Simulation summary

PBE0-D3(BJ)//ωB97X-D3(BJ) run on gaseous Cr(CO)2, name: dicarbonylchromium (remark: not checked against measurements; a ground state's spin is unsure) finished: adiabatic electron affinity Eea = 0.77 eV, vertical detachment energy of the anion = 0.91 eV
PBE0-D3(BJ)//ωB97X-D3(BJ) run on gaseous ZnMe(NiPr2), name: (diisopropylamido)(methyl)zinc (remark: not checked against measurements; the ion is at best metastable) finished: adiabatic electron affinity Eea = -0.36 eV, vertical detachment energy of the anion = 0.59 eV